Computed values

formula  space group  theory  remark  result
VCr<sub>2</sub>Fe<sub>6</sub>  Immm, no. 71  DFT (r2SCAN)  doubtful  average distance d<sub>avg</sub> from Fe to the 8 nearest atoms 2.500 Å
Fe<sub>4</sub>RuCo<sub>4</sub>Ni  Pm, no. 6  DFT-PBEsol  -  average distance d<sub>avg</sub> from Fe to the 8 nearest atoms 2.429 Å; average distance d<sub>avg</sub> from Ru to the 8 nearest atoms 2.547 Å